First-principles data

When orthorhombic barium disilicide [Pnma, No. 62] (+0.5% uniaxial deformation along [001]) is calculated with DFT-PBEsol (remark: doubtful), the static dielectric constant is 20.

We ran DFT-PBEsol on Cu₂GaInO₄ [P2/m, No. 10] (remark: doubtful) and found that its static dielectric constant is 10.